Calculated properties

According to DFT (r2SCAN), ZrTaNb (No. 107) has a bulk resistivity at room temperature of 46 μΩ cm.

At the DFT-PBEsol level, Mo2AsP (No. 44) shows a bulk resistivity at room temperature of 32 μΩ cm.